A neutral Bi vacancy (site 2 of 3) in Bi4 Mg1 O8 (No. 2) (periodic cell with 26 atoms) was studied in HSE06, where its calculated widest gap in the density of states around EF equals 0.307 eV and its calculated HOMO-LUMO gap equals 0.000 eV.